formula & space group & case & method & result \\
\hline
zinc-blende boron phosphide & F-43m, No. 216 & -3% (001) biaxial strain & PET-OMat-S (machine-learned potential) & strain energy per atom 25.41 meV/atom; average in-plane normal stress (+ tensile, − compressive) -12.07 GPa \\
RuSc & Pm-3m, No. 221 & using the ScAg cell parameters & AM05 & density of states within about 0.2 eV of the Fermi energy 1.191 states/eV per atom; mean carrier speed at the Fermi energy 4.328 10⁵ m/s \\